Computed values

Compound & Space group & Method & Theoretical energy gap [eV] \\
\hline
Cu8Ti15SiO40 & P1, no. 1 & HSE06 hybrid DFT & 3.41 \\